Computed values

1. rhombohedral BaCa2Pt9 in No. 166: DFT-r2SCAN mean interband ε2 from 800 to 2500 nm 46
2. ScHf5Ir6 in Immm: DFT-r2SCAN mean interband ε2 from 800 to 2500 nm 30
3. hexagonal Zr3Ir2PdAl3 in No. 189: DFT-r2SCAN mean interband ε2 from 800 to 2500 nm 28
4. tetragonal LaFe2GeSi in No. 107: DFT-r2SCAN mean interband ε2 from 800 to 2500 nm 26
5. HfZrCu2Si4 in P4mm: DFT-r2SCAN mean interband ε2 from 800 to 2500 nm 24
6. rhombohedral Ba2Pt6GaB in No. 166: DFT-r2SCAN mean interband ε2 from 800 to 2500 nm 25
7. orthorhombic Zr4PtC2 in No. 63: DFT-r2SCAN mean interband ε2 from 800 to 2500 nm 34
8. orthorhombic ZnGe2P in No. 25: DFT-r2SCAN mean interband ε2 from 800 to 2500 nm 5.6
9. tetragonal NdNi2P2 in No. 139: DFT-r2SCAN mean interband ε2 from 800 to 2500 nm 27
10. tetragonal Hf3Co2Ru in No. 123: DFT-r2SCAN mean interband ε2 from 800 to 2500 nm 21
11. monoclinic Ba3Au2Bi2 in No. 12: r²SCAN+rVV10 mean interband ε2 from 800 to 2500 nm 9.7
12. Ti2TaNi9 in P4/mmm: DFT-r2SCAN mean interband ε2 from 800 to 2500 nm 21